Simulation summary

Task: estimate the PBEsol result for rutile-type O2Ru (001) (d_slab = 15.5 Å).
Answer: E_surf 2.0 J/m^2